Q: What does PET-OMAD-S+D3(BJ) (machine-learned potential) give for tetragonal Zn₄TeSeS₂ (P4̄m2, #115) ((2+2) SL)?
A: The formation enthalpy is -0.63 eV per atom.

Task: estimate the SevenNet-0 (machine-learned potential) result for monoclinic ZrSnO₄ (P2₁/c, #14).
Answer: formation enthalpy -2.49 eV per atom

Task: estimate the DFT-PBE result for tetragonal HfCoNi (P4̄m2, #115) ((2+2) SL).
Answer: formation enthalpy -0.40 eV per atom

Q: What does LAK give for KSnP (P63mc)?
A: The formation enthalpy is -0.44 eV per atom.

Task: estimate the PBE+D3(BJ) result for Zn2STe (P3m1).
Answer: formation enthalpy -0.54 eV per atom

Q: What does SevenNet-l3i5 (machine-learned potential) give for tetragonal Fe₄Co (I4/m, #87)?
A: The formation enthalpy is -0.09 eV per atom.

Q: What does DFT-PBEsol give for orthorhombic WVO₄ (Pnc2, #30) (remark: doubtful)?
A: The formation enthalpy is -2.21 eV per atom.

Q: What does DFT-PBE give for orthorhombic BaSrO₄ (Pmmn, #59) ((2+2) SL)?
A: The formation enthalpy is -1.87 eV per atom.

Q: What does DFT-PBE give for monoclinic Co₂Cu₂AlGaAs₂ (P2₁, #4) ((2+2) SL)?
A: The formation enthalpy is -0.14 eV per atom.

Q: What does revTPSS give for TaSiC2 (P63mc) (remark: doubtful: it includes the strain energy of another functional's geometry)?
A: The formation enthalpy is 0.04 eV per atom.

Task: estimate the DFT-r2SCAN result for CdHgZn2S2Se2 (P3m1) (1 + 1 superlattice).
Answer: formation enthalpy -0.68 eV per atom

Task: estimate the DFT-PBE result for A-type Sc₂O₃.
Answer: formation enthalpy -3.41 eV per atom
In experiments on Sc2O3 (cubic, Ia-3), the formation enthalpy is -1909 kJ/mol.

Task: estimate the vdW-DF2 result for cubic Laves phase HfZn₂ (remark: doubtful: it includes the strain energy of another functional's geometry).
Answer: formation enthalpy -0.20 eV per atom

Task: estimate the DFT-r2SCAN result for orthorhombic Al₃PAs₂ (Imm2, #44).
Answer: formation enthalpy -0.67 eV per atom

Task: estimate the DFT-PBEsol result for tetragonal CaLaBi (I4/mmm, #139) ((1+1) SL).
Answer: formation enthalpy -0.78 eV per atom

Task: estimate the DFT-PBE result for triclinic Hf₃ZrSiCN₂ (P1, #1) ((2+2) SL).
Answer: formation enthalpy -1.22 eV per atom